free pair of neutral manganese and gold atoms, head-on impact, CM-frame energies, lowest electronic state obtained
functional: scalar-relativistic ωB97M-V
remark: not checked against measurements
distance of closest approach at 1000 eV: 0.650 Å
distance of closest approach at 3000 eV: 0.4699 Å

free pair of neutral calcium and lead atoms, head-on impact, CM-frame energies, lowest electronic state obtained
functional: scalar-relativistic LDA
remark: not checked against measurements; lacks spin-orbit coupling, which matters here
distance of closest approach at 1 eV: 2.200 Å
distance of closest approach at 3 eV: 2.037 Å
distance of closest approach at 10 eV: 1.758 Å
distance of closest approach at 30 eV: 1.477 Å
distance of closest approach at 100 eV: 1.162 Å

an isolated pair of neutral Li atoms, lowest electronic state found, head-on collision, by centre-of-mass energy
functional: scalar-relativistic Hartree-Fock
remark: not checked against measurements
distance of closest approach at 1000 eV: 0.0861 Å

free pair of neutral xenon and gold atoms, head-on impact, CM-frame energies, lowest electronic state obtained
functional: scalar-relativistic r²SCAN
remark: not checked against measurements
distance of closest approach at 1 eV: 2.280 Å
distance of closest approach at 3 eV: 2.081 Å
distance of closest approach at 10 eV: 1.827 Å
distance of closest approach at 30 eV: 1.573 Å
distance of closest approach at 100 eV: 1.288 Å
distance of closest approach at 300 eV: 1.039 Å

free pair of neutral niobium and rhodium atoms, head-on impact, CM-frame energies, lowest electronic state obtained
functional: scalar-relativistic PBE0
remark: not checked against measurements
distance of closest approach at 1 eV: 1.655 Å
distance of closest approach at 3 eV: 1.606 Å
distance of closest approach at 10 eV: 1.495 Å
distance of closest approach at 30 eV: 1.335 Å
distance of closest approach at 100 eV: 1.116 Å
distance of closest approach at 300 eV: 0.905 Å

free pair of neutral strontium and palladium atoms, head-on impact, CM-frame energies, lowest electronic state obtained
functional: scalar-relativistic CCSD(T)
remark: not checked against measurements; less sure, as one determinant describes the pair poorly
distance of closest approach at 1000 eV: 0.672 Å

free pair of neutral iodine and mercury atoms, head-on impact, CM-frame energies, lowest electronic state obtained
functional: scalar-relativistic PBE0
remark: not checked against measurements
distance of closest approach at 1000 eV: 0.780 Å
distance of closest approach at 3000 eV: 0.573 Å

free pair of neutral barium and rhenium atoms, head-on impact, CM-frame energies, lowest electronic state obtained
functional: scalar-relativistic ωB97M-V
remark: not checked against measurements
distance of closest approach at 300 eV: 1.016 Å
distance of closest approach at 1000 eV: 0.763 Å
distance of closest approach at 3000 eV: 0.562 Å

an isolated pair of neutral Sr and Au atoms, lowest electronic state found, head-on collision, by centre-of-mass energy
functional: scalar-relativistic PBE0
remark: not checked against measurements
distance of closest approach at 1 eV: 2.050 Å
distance of closest approach at 3 eV: 1.936 Å
distance of closest approach at 10 eV: 1.724 Å
distance of closest approach at 30 eV: 1.480 Å
distance of closest approach at 100 eV: 1.202 Å
distance of closest approach at 300 eV: 0.961 Å

an isolated pair of neutral K and Ge atoms, lowest electronic state found, head-on collision, by centre-of-mass energy
functional: scalar-relativistic r²SCAN
remark: not checked against measurements
distance of closest approach at 1 eV: 2.134 Å
distance of closest approach at 3 eV: 1.932 Å
distance of closest approach at 10 eV: 1.601 Å
distance of closest approach at 30 eV: 1.312 Å
distance of closest approach at 100 eV: 1.011 Å
distance of closest approach at 300 eV: 0.745 Å

an isolated pair of neutral Ge and Cs atoms, lowest electronic state found, head-on collision, by centre-of-mass energy
functional: scalar-relativistic ωB97M-V
remark: not checked against measurements
distance of closest approach at 1 eV: 2.309 Å
distance of closest approach at 3 eV: 2.098 Å
distance of closest approach at 10 eV: 1.804 Å
distance of closest approach at 30 eV: 1.510 Å
distance of closest approach at 100 eV: 1.182 Å
distance of closest approach at 300 eV: 0.913 Å

an isolated pair of neutral Mn and Hg atoms, lowest electronic state found, head-on collision, by centre-of-mass energy
functional: scalar-relativistic LDA
remark: not checked against measurements
distance of closest approach at 1 eV: 2.137 Å
distance of closest approach at 3 eV: 1.946 Å
distance of closest approach at 10 eV: 1.686 Å
distance of closest approach at 30 eV: 1.419 Å
distance of closest approach at 100 eV: 1.120 Å
distance of closest approach at 300 eV: 0.876 Å

free pair of neutral beryllium and gold atoms, head-on impact, CM-frame energies, lowest electronic state obtained
functional: scalar-relativistic MP2
remark: not checked against measurements
distance of closest approach at 1 eV: 1.522 Å
distance of closest approach at 3 eV: 1.438 Å
distance of closest approach at 10 eV: 1.270 Å
distance of closest approach at 30 eV: 1.062 Å
distance of closest approach at 100 eV: 0.819 Å
distance of closest approach at 300 eV: 0.598 Å

an isolated pair of neutral Nb and Sn atoms, lowest electronic state found, head-on collision, by centre-of-mass energy
functional: scalar-relativistic PBE0
remark: not checked against measurements
distance of closest approach at 1 eV: 2.056 Å
distance of closest approach at 3 eV: 1.951 Å
distance of closest approach at 10 eV: 1.755 Å
distance of closest approach at 30 eV: 1.507 Å
distance of closest approach at 100 eV: 1.211 Å
distance of closest approach at 300 eV: 0.944 Å

free pair of neutral titanium and bismuth atoms, head-on impact, CM-frame energies, lowest electronic state obtained
functional: scalar-relativistic Hartree-Fock
remark: not checked against measurements; lacks spin-orbit coupling, which matters here
distance of closest approach at 3 eV: 2.168 Å
distance of closest approach at 10 eV: 1.831 Å
distance of closest approach at 30 eV: 1.524 Å
distance of closest approach at 100 eV: 1.194 Å

free pair of neutral krypton and molybdenum atoms, head-on impact, CM-frame energies, lowest electronic state obtained
functional: scalar-relativistic Hartree-Fock
remark: not checked against measurements
distance of closest approach at 1000 eV: 0.641 Å
distance of closest approach at 3000 eV: 0.461 Å

free pair of neutral yttrium and palladium atoms, head-on impact, CM-frame energies, lowest electronic state obtained
functional: scalar-relativistic r²SCAN
remark: not checked against measurements
distance of closest approach at 1000 eV: 0.676 Å
distance of closest approach at 3000 eV: 0.4779 Å

an isolated pair of neutral Kr and Pd atoms, lowest electronic state found, head-on collision, by centre-of-mass energy
functional: scalar-relativistic MP2
remark: not checked against measurements
distance of closest approach at 1000 eV: 0.658 Å
distance of closest approach at 3000 eV: 0.468 Å

free pair of neutral carbon and niobium atoms, head-on impact, CM-frame energies, lowest electronic state obtained
functional: scalar-relativistic PBE0
remark: not checked against measurements
distance of closest approach at 1 eV: 1.295 Å
distance of closest approach at 3 eV: 1.254 Å
distance of closest approach at 10 eV: 1.157 Å
distance of closest approach at 30 eV: 1.012 Å
distance of closest approach at 100 eV: 0.808 Å
distance of closest approach at 300 eV: 0.604 Å

free pair of neutral palladium and tin atoms, head-on impact, CM-frame energies, lowest electronic state obtained
functional: scalar-relativistic r²SCAN
remark: not checked against measurements
distance of closest approach at 1 eV: 1.898 Å
distance of closest approach at 3 eV: 1.827 Å
distance of closest approach at 10 eV: 1.675 Å
distance of closest approach at 30 eV: 1.476 Å
distance of closest approach at 100 eV: 1.218 Å
distance of closest approach at 300 eV: 0.964 Å

an isolated pair of neutral C and Bi atoms, lowest electronic state found, head-on collision, by centre-of-mass energy
functional: scalar-relativistic MP2
remark: not checked against measurements; lacks spin-orbit coupling, which matters here
distance of closest approach at 1 eV: 1.581 Å
distance of closest approach at 3 eV: 1.506 Å
distance of closest approach at 10 eV: 1.359 Å
distance of closest approach at 30 eV: 1.168 Å
distance of closest approach at 100 eV: 0.913 Å

free pair of neutral lithium and neon atoms, head-on impact, CM-frame energies, lowest electronic state obtained
functional: scalar-relativistic PBE0
remark: not checked against measurements
distance of closest approach at 1000 eV: 0.173 Å
distance of closest approach at 3000 eV: 0.0871 Å

free pair of neutral tin and iodine atoms, head-on impact, CM-frame energies, lowest electronic state obtained
functional: scalar-relativistic LDA
remark: not checked against measurements
distance of closest approach at 1 eV: 2.038 Å
distance of closest approach at 3 eV: 1.960 Å
distance of closest approach at 10 eV: 1.791 Å
distance of closest approach at 30 eV: 1.556 Å
distance of closest approach at 100 eV: 1.258 Å
distance of closest approach at 300 eV: 1.002 Å

an isolated pair of neutral Mg and K atoms, lowest electronic state found, head-on collision, by centre-of-mass energy
functional: scalar-relativistic LDA
remark: not checked against measurements
distance of closest approach at 1000 eV: 0.4136 Å
distance of closest approach at 3000 eV: 0.2509 Å